## Si vacancy with added H near the interface of SiO2 on the polar faces of 4H-SiC, 0.7 Å inside 4H-SiC from interface 1, SiO2/4H-SiC on the (0001) Si face
HISS results
remark: one site in one model; the passivant doesn't stay bonded at the defect; the defect moves or rebonds away from this site; includes a wider rearrangement of the stack; its depth differs with its charge; the same calculation in HSE06 missed its lab check
+3/0 CTL referenced to the 4H-SiC VBM: 1.17 eV